Simulation summary

The (11-20) face of NaBeP (sodium beryllium phosphide) (space group P-6m2) (t_film = 14.6 Å) was studied in SCAN, where its calculated minimum direct energy gap equals 1.398 eV. The (001) surface of RhBi2 (space group P21/c) (6.2 Å film) was studied in mBEEF, where its electronic density of states near the Fermi level (within about 0.2 eV) equals 0.406 states/eV per atom.